PtSbSe (Pmn2_1, #31), (0 1 0) facet, 10.3 Å thick film by BEEF-vdW (remark: doubtful: it includes the strain energy of another functional's geometry) → surface energy 1.19 J/m²
KAu3Sn3 (Pmmn, #59), (0 0 1) facet, 9.3 Å thick film by DFT (LDA) → surface energy 0.84 J/m²
Mn6FeCo5 (Immm), (001) surface, 11.9 Å film by DFT-r2SCAN (remark: doubtful) → surface energy 2.72 J/m²
BaSc4Al5 (P4/mmm, #123), (1 0 1) facet, 13.6 Å thick film by rev-vdW-DF2 (remark: doubtful: it includes the strain energy of another functional's geometry) → surface energy 1.31 J/m²
ZrW2MoN2 (P4mm, #99), (1 1 0) facet, 8.5 Å thick film by DFT-PBEsol → surface energy 1.98 J/m²
Sr2CuGe2 (C2/m, #12), (0 1 0) facet, 8.7 Å thick film by DFT-HSE06 (remark: doubtful: it includes the strain energy of another functional's geometry) → surface energy 0.82 J/m²
GaAl2C (P6_3/mmc, #194), (10-10) facet, 10.6 Å thick film by DFT-r2SCAN → surface energy 1.43 J/m²
ordered In0.8Al0.2N (I-4m2, #119), (1 0 0) facet, 6.9 Å thick film by HSE12 (remark: doubtful: it includes the strain energy of another functional's geometry) → surface energy 1.61 J/m²